## PbSi4C5 (I-4m2)
GFN1-xTB (tight binding) results
elastic constant C33: 283.2 GPa
elastic constant C44: 140.2 GPa
Poisson's ratio (Hill average): 0.238
longitudinal speed of sound in a polycrystal: 8.099 km/s
transverse speed of sound in a polycrystal: 4.749 km/s
elastic Debye temperature: 679.6 K

## Li2ZnSi (F-43m)
DFT-LDA results
theoretical smallest direct gap: 1.152 eV

## MgMnPt2 (Pmmm), +0.75% uniaxial strain along [110]
GGA-PBEsol results
magnetic moment: 0.00 μB per atom

## Cd5HgTe6 (P31m)
Stillinger-Weber (force field) results
transverse speed of sound in a polycrystal: 1.744 km/s
elastic Debye temperature: 179.3 K

## WFe2Ni (I4/mmm)
GGA-PBEsol results
formation energy: 0.00 eV per atom

## NaLiPd3O4 (Imm2)
GGA-PBEsol results
electron effective mass: 1.30 electron masses

## Na2BiH (I4mm)
MS2 results
volume: 26.9 Å³ per atom

## InGaAl2N4 (I-42m), -1.2% biaxial strain in the (001) plane
r²SCAN results
remark: without LO-TO splitting
highest zone-center phonon: 692 cm⁻¹

## ordered Rb0.5K1.5N2F (Cm)
HSE results
density of states within about 0.2 eV of the Fermi level: 0.400 states/eV per atom

## Mg2Si2P3Bi (C2)
r²SCAN results
lowest optical phonon at the zone centre (negative if imaginary): 85.00 cm⁻¹

## NbPtGa (F-43m)
GGA-PBEsol results
remark: doubtful
hole mass (harmonic mean over directions): 0.175 m_e

## molybdenum disilicide (MoSi2) (P4/mmm), on the lattice of FeSi2
DFT-LDA results
lowest optical phonon at the zone centre (negative if imaginary): 234.4 cm⁻¹

## YLuV2Se8 (I-4), -0.75% biaxial strain in the (001) plane
r2SCAN+SOC results
theoretical band gap: 0.25 eV

## CsK2ScP2O8 (P-3m1)
GGA-PBEsol results
formation energy: -2.63 eV per atom

## TiNi2P2 (I4/mmm), on the lattice of ScNi2P2
PBEsol+DMFT results
largest lasting moment of a d shell in the paramagnet: 0.233 μB
largest instantaneous moment of a d shell: 1.669 μB
mass enhancement of the quasiparticles: 1.263

## ordered Mg0.25Hg0.25Zn0.5Te (P3m1)
PET-OMat-S (machine-learned potential) results
volume: 32.6 Å³ per atom